Crystal & Space group & Method & Volume [Å³ per atom] \\
\hline
In$_{2}$Sb$_{4}$S$_{8}$ClF & Cm & rev-vdW-DF2 & 23.8 \\